First-principles data

| crystal | symmetry | case | method | remark | result |
|---|---|---|---|---|---|
| Al2GaIn3P6 | Cm, monoclinic | neutral Al vacancy defect (site 1 of 2), cell size N_atoms = 36 | PBEsol | doubtful | total spin magnetic moment of the cell 0.193 Bohr magnetons; max. atomic spin moment m_s 0.022 Bohr magnetons |
| CdC2O4 | P21/c, monoclinic | P atom occupying a C lattice site, 1-in-8 replacement | HSE06 | - | unit-cell parameter a 5.905 Å; unit cell dimension b 5.494 Å; c 6.438 Å; average distance from the dopant site to its 2 nearest neighbors 1.494 Å; relative variation of the volume per atom 1.452 % |